DFT results

Crystal & Symmetry & Method & Incompressibility [GPa] \\
\hline
HgZn$_3$S$_3$Se & P3m1 & DFT (PBEsol) & 69 \\